{"formula": "Ga3Pt2PdZr3Li3", "sg": "Imm2, No. 44", "xc": "HSE06 hybrid DFT", "remark": "doubtful: it includes the strain energy of another functional's geometry", "energy of mixing from LiZrPtGa and LiZrPdGa in the F-43m structure [meV/atom]": 0.544}